First-principles data

the thermal ALD cycle Ir(acac)(CO)2 / purge / B2H6 / purge for Ir on Ir(111) (doses: 10 Pa for 2 s then 100 Pa for 10 s, with 5 s purges, acac: acetylacetonate) was studied in a mean-field microkinetic model on r²SCAN+rVV10//rev-vdW-DF2 (worse than guessing on published processes) (remark: this model missed its lab check; the model has no sink for the precursor's carbon, so any that stays limits growth; saturation is unsure, as dense layers rebuild the surface; no growth of Ir, with solid B favoured; that may be false, as this functional puts deposition too far uphill), where its net Ir growth per cycle at 200 °C equals 0.00 atoms/nm² and its net Ir growth per cycle at 300 °C equals 0.15 atoms/nm².